{"formula": "Hf-Ir-Ga compound Hf₂IrGa", "sg": "P2₁/m", "xc": "r2SCAN", "reflectance at 450 nm [%]": 46, "reflectance at 550 nm [%]": 51, "reflectance at 633 nm [%]": 50, "reflectance at 650 nm [%]": 50}
{"formula": "BaYPd₈B₂ (barium yttrium palladium boride)", "sg": "P6/mmm", "xc": "r2SCAN", "reflectance at 450 nm [%]": 49, "reflectance at 550 nm [%]": 58, "reflectance at 633 nm [%]": 57, "reflectance at 650 nm [%]": 56}
{"formula": "Ni3In", "sg": "Pm-3m", "xc": "r2SCAN", "reflectance at 450 nm [%]": 53, "reflectance at 550 nm [%]": 67, "reflectance at 633 nm [%]": 71, "reflectance at 650 nm [%]": 71}
{"formula": "Zr-Pd-Zn compound Zr₆PdZn", "sg": "I4/mmm", "xc": "r2SCAN", "reflectance at 450 nm [%]": 53, "reflectance at 550 nm [%]": 64, "reflectance at 633 nm [%]": 65, "reflectance at 650 nm [%]": 66}
{"formula": "SnP₂ (tin phosphide)", "sg": "Pa3̄", "xc": "r2SCAN", "reflectance at 450 nm [%]": 48, "reflectance at 550 nm [%]": 47, "reflectance at 633 nm [%]": 48, "reflectance at 650 nm [%]": 46}
{"formula": "La₂YSe₄ (lanthanum yttrium selenide)", "sg": "Cmcm", "xc": "r2SCAN+rVV10", "reflectance at 450 nm [%]": 23, "reflectance at 550 nm [%]": 20, "reflectance at 633 nm [%]": 18, "reflectance at 650 nm [%]": 18}
{"formula": "ScZr₂Ni₄Ge₂Si₂", "sg": "Immm", "xc": "r2SCAN", "reflectance at 450 nm [%]": 50, "reflectance at 550 nm [%]": 49, "reflectance at 633 nm [%]": 49, "reflectance at 650 nm [%]": 50}
{"formula": "GeSiSe₃", "sg": "P3̄1m", "xc": "r2SCAN+rVV10", "reflectance at 450 nm [%]": 31, "reflectance at 550 nm [%]": 35, "reflectance at 633 nm [%]": 33, "reflectance at 650 nm [%]": 32}
{"formula": "Sr-Ca-Cu-Al compound SrCaCuAl", "sg": "R3m", "xc": "r2SCAN+rVV10", "reflectance at 450 nm [%]": 59, "reflectance at 550 nm [%]": 64, "reflectance at 633 nm [%]": 71, "reflectance at 650 nm [%]": 70}
{"formula": "Sr-Pd-Ga-Al compound Sr₂Pd₂GaAl", "sg": "Ibam", "xc": "r2SCAN", "reflectance at 450 nm [%]": 54, "reflectance at 550 nm [%]": 67, "reflectance at 633 nm [%]": 68, "reflectance at 650 nm [%]": 68}
{"formula": "Y6MgTe8", "sg": "Fm-3m", "xc": "r2SCAN+rVV10", "reflectance at 450 nm [%]": 27, "reflectance at 550 nm [%]": 13, "reflectance at 633 nm [%]": 9, "reflectance at 650 nm [%]": 10}
{"formula": "Ca-Ru-Ir compound Ca₄RuIr₂", "sg": "C2/m", "xc": "r2SCAN", "reflectance at 450 nm [%]": 48, "reflectance at 550 nm [%]": 46, "reflectance at 633 nm [%]": 44, "reflectance at 650 nm [%]": 44}
{"formula": "La₄AsS₃", "sg": "Pm3̄m", "xc": "r2SCAN+rVV10", "reflectance at 450 nm [%]": 20, "reflectance at 550 nm [%]": 15, "reflectance at 633 nm [%]": 12, "reflectance at 650 nm [%]": 16}
{"formula": "4H-BaRhO₃", "xc": "r2SCAN", "reflectance at 450 nm [%]": 18, "reflectance at 550 nm [%]": 23, "reflectance at 633 nm [%]": 21, "reflectance at 650 nm [%]": 20}
{"formula": "Sc-W-Rh compound Sc₂WRh₉", "sg": "P4/mmm", "xc": "r2SCAN", "reflectance at 450 nm [%]": 54, "reflectance at 550 nm [%]": 65, "reflectance at 633 nm [%]": 67, "reflectance at 650 nm [%]": 67}
{"formula": "Sr-Pt-Al compound SrPt₃Al₅", "sg": "Cmcm", "xc": "r2SCAN", "reflectance at 450 nm [%]": 40, "reflectance at 550 nm [%]": 59, "reflectance at 633 nm [%]": 70, "reflectance at 650 nm [%]": 70}
{"formula": "Rh5Zn4Ga", "sg": "P4/mmm", "xc": "r2SCAN", "reflectance at 450 nm [%]": 50, "reflectance at 550 nm [%]": 49, "reflectance at 633 nm [%]": 47, "reflectance at 650 nm [%]": 47}
{"formula": "Zr-Mo-Zn compound Zr₄MoZn₃", "sg": "P4/mmm", "xc": "r2SCAN", "reflectance at 450 nm [%]": 52, "reflectance at 550 nm [%]": 51, "reflectance at 633 nm [%]": 51, "reflectance at 650 nm [%]": 51}
{"formula": "Sn₄Bi₂P (tin bismuth phosphide)", "sg": "R3̄m", "xc": "r2SCAN+rVV10", "reflectance at 450 nm [%]": 84, "reflectance at 550 nm [%]": 85, "reflectance at 633 nm [%]": 85, "reflectance at 650 nm [%]": 85}
{"formula": "MgZrAu2", "sg": "Fm-3m", "xc": "r2SCAN", "reflectance at 450 nm [%]": 34, "reflectance at 550 nm [%]": 44, "reflectance at 633 nm [%]": 49, "reflectance at 650 nm [%]": 49}
{"formula": "Ni₁₂Pd₂Si₇ (nickel palladium silicide)", "sg": "P6̄", "xc": "r2SCAN", "reflectance at 450 nm [%]": 50, "reflectance at 550 nm [%]": 53, "reflectance at 633 nm [%]": 54, "reflectance at 650 nm [%]": 54}
{"formula": "Y-Rh-Ga compound YRh₂Ga₂", "sg": "P4/nmm", "xc": "r2SCAN", "reflectance at 450 nm [%]": 56, "reflectance at 550 nm [%]": 54, "reflectance at 633 nm [%]": 54, "reflectance at 650 nm [%]": 55}
{"formula": "Hf-Zr-Cu-Al compound HfZrCu₄Al₂", "sg": "P6̄m2", "xc": "r2SCAN", "reflectance at 450 nm [%]": 51, "reflectance at 550 nm [%]": 51, "reflectance at 633 nm [%]": 49, "reflectance at 650 nm [%]": 48}
{"formula": "Y2CuAg", "sg": "P4/mmm", "xc": "r2SCAN", "reflectance at 450 nm [%]": 34, "reflectance at 550 nm [%]": 39, "reflectance at 633 nm [%]": 48, "reflectance at 650 nm [%]": 53}